Simulation summary

Task: estimate the r²SCAN with semicore states result for a Ga atom (bonded to 4 O at 1.78 to 1.86 Å) in a-InGaZnO (In:Ga:Zn = 2:3:1) (defect-free, quenched sample 8) (remark: such values missed their lab check; a learned potential made the glass).
Answer: quadrupole coupling C_Q of ⁷¹Ga 21.2 MHz

Task: estimate the LAK on r²SCAN geometries result for a Ga atom (bonded to 4 O; 2.08 Å from the defect) at an O vacancy (charge +2; the missing O was bonded to 1 In, 1 Ga and 1 Zn; nearest metals In at 2.1 Å, Ga at 2.1 Å, Zn at 2.4 Å, In at 3.2 Å and Ga at 3.3 Å) in amorphous In-Ga-Zn oxide (In:Ga:Zn = 3:1:1) (remark: such values missed their lab check; a learned potential made the glass).
Answer: quadrupole coupling C_Q of ⁷¹Ga 27.0 MHz

Task: estimate the r²SCAN with semicore states result for a Ga atom (bonded to 5 O at 1.82 to 2.27 Å) in a-InGaZnO (In:Ga:Zn = 1:4:1) (defect-free, quenched sample 4) (remark: such values missed their lab check; a learned potential made the glass).
Answer: quadrupole coupling C_Q of ⁷¹Ga -22.3 MHz

Task: estimate the DFT-r2SCAN result for a Ga atom (bonded to 4 O; 3.84 Å from the defect) at an O vacancy holding one H (charge -1; as H on metal; the missing O was bonded to 1 In and 2 Ga; nearest metals Ga at 1.8 Å, In at 2.1 Å, Ga at 2.4 Å, In at 3.0 Å and Ga at 3.6 Å) in amorphous In-Ga oxide (In:Ga = 1:2) (remark: such values missed their lab check; a learned potential made the glass; it may ionize in a larger cell; metals trap two of the electrons, and in HSE06 such forms are almost never as stable as charge +1).
Answer: quadrupole coupling C_Q of ⁷¹Ga -16.4 MHz and field-gradient asymmetry η 0.87

Task: estimate the HSE06 on r²SCAN geometries result for a Ga atom (bonded to 4 O; 3.70 Å from the defect) at an O vacancy holding one H (charge -1; as H on metal; the missing O was bonded to 3 Ga; nearest metals Ga at 1.6 Å, Ga at 1.7 Å, Ga at 2.1 Å, Ga at 3.2 Å and Ga at 3.6 Å) in amorphous Ga-Zn oxide (Ga:Zn = 5:1) (remark: such values missed their lab check; a learned potential made the glass; metals trap two of the electrons).
Answer: quadrupole coupling C_Q of ⁷¹Ga -36.0 MHz

Q: What does LAK on r²SCAN geometries give for a Ga atom (bonded to 5 O; 3.40 Å from the defect) at interstitial H (charge -1; as a hydroxyl; nearest metals Ga at 2.3 Å, Ga at 2.8 Å, Ga at 2.8 Å, Ga at 2.8 Å and Ga at 3.2 Å) in amorphous In-Ga oxide (In:Ga = 1:5) (remark: such values missed their lab check; a learned potential made the glass; the structure isn't a minimum in HSE06; metals trap two of the electrons, and in HSE06 such forms are almost never as stable as charge +1)?
A: The quadrupole coupling C_Q of ⁷¹Ga is 15.3 MHz.

Task: estimate the DFT-r2SCAN result for a Ga atom (bonded to 4 O; 3.36 Å from the defect) at an O vacancy holding two H (charge +2; as one H on metal and a hydroxyl; the missing O was bonded to 2 In, 1 Ga and 1 Zn; nearest metals Zn at 1.8 Å, Ga at 1.9 Å, In at 2.8 Å, In at 2.8 Å and In at 3.2 Å) in a-InGaZnO (In:Ga:Zn = 3:2:1) (remark: such values missed their lab check; a learned potential made the glass; the sign means little, as η is near 1).
Answer: quadrupole coupling C_Q of ⁷¹Ga -18.5 MHz and field-gradient asymmetry η 0.97

Task: estimate the LAK on r²SCAN geometries result for a Ga atom (bonded to 6 O at 1.93 to 2.30 Å) in amorphous oxide of In and Ga in the atomic ratio 2:1 (defect-free, quenched sample 8) (remark: such values missed their lab check; a learned potential made the glass).
Answer: quadrupole coupling C_Q of ⁷¹Ga 21.1 MHz